DFT results

Task: estimate the ωB97X-D3(BJ) result for the transition state of the gas-phase protolysis Ni(Me-amd)2 + N2H4 → Ni(Me-amd)(NH2NH) + HMe-amd (singlet path; HMe-amd: N,N'-dimethylacetamidine, Me-amd: N,N'-dimethylacetamidinate).
Answer: Ni-N distance (breaking bond) 1.93 Å, Ni-N Mayer bond order (breaking bond) 0.58, H-N distance (breaking bond) 1.33 Å, H-N Mayer bond order (breaking bond) 0.49, Ni-N distance (forming bond) 1.89 Å and Ni-N Mayer bond order (forming bond) 0.75